Calculated properties

According to LDA, SnLiMg (space group F-43m) has a density of states within about 0.2 eV of the Fermi energy of 0.426 states/eV per atom and a mean carrier speed at the Fermi energy of 8.488 10⁵ m/s. At the PBEsol level, the (1 0 0) face of NiTaSi2 (space group Pmn21) (slab thickness = 4.1 Å) shows a density of states within about 0.2 eV of the Fermi energy of 0.562 states/eV per atom. According to PBE, the (100) surface of MoReNi4 (space group C2/m) (11.5 Å film) has a density of states within about 0.2 eV of the Fermi energy of 0.982 states/eV per atom. At the LDA level, a sheet of 3R-niobium disulfide (1 monolayer) shows a density of states within about 0.2 eV of the Fermi energy of 0.854 states/eV per atom. At the revPBE level, the (0 1 0) face of ordered Hf0.5Ti0.5Si (space group P21/m) (slab thickness = 3.7 Å) shows a density of states within about 0.2 eV of the Fermi energy of 0.705 states/eV per atom. According to LDA, a sheet of 1T-platinum diselenide (space group P-3m1) (3L) (remark: doubtful) has a density of states within about 0.2 eV of the Fermi energy of 0.190 states/eV per atom. At the PBE level, PtNiGe2 (space group P21/m) shows a density of states within about 0.2 eV of the Fermi energy of 0.367 states/eV per atom. According to vdW-DF-C09, the (100) surface of gamma''-NbNi3 (space group I4/mmm) (7.2 Å film) has a density of states within about 0.2 eV of the Fermi energy of 0.988 states/eV per atom. At the r²SCAN level, the (1 0 1) face of NiRuSi4 (space group P4/mmm) (slab thickness = 12.7 Å) (remark: doubtful: the cells may differ in a second way, such as a distortion that only some of them made, so their differences needn't come from the stated change) shows a density of states within about 0.2 eV of the Fermi energy of 0.292 states/eV per atom. At the PBE level, CoNiO2 (space group R-3m) (remark: doubtful) shows a density of states within about 0.2 eV of the Fermi energy of 0.344 states/eV per atom. According to PBEsol, the (0 0 1) face of AgAu4 (space group C2/m) (slab thickness = 18.4 Å) has a density of states within about 0.2 eV of the Fermi energy of 0.300 states/eV per atom. At the PBEsol level, ordered Hf0.5Zr0.5N (space group P4/mmm) shows a density of states within about 0.2 eV of the Fermi energy of 0.308 states/eV per atom and a mean carrier speed at the Fermi energy of 10.12 10⁵ m/s.